Simulation summary

Q: What does rev-vdW-DF2 give for the dissociation of adsorbed SiHCl2 into adsorbed SiHCl and Cl on the Ni/Si-terminated NiSi(111) surface (remark: this method missed its lab check)?
A: The activation barrier from the adsorbed reactant is 0.27 eV.

Q: What does RPBE//rev-vdW-DF2 give for CH3CHCH2* → CH2CHCH2* + H* on Rh(111) already carrying 4.0 × 10¹⁴ CH3C/cm² (1.01 nm² cell) (remark: the reactant is unbound in this method, so this means little)?
A: The activation barrier from the adsorbed reactant is 0.50 eV.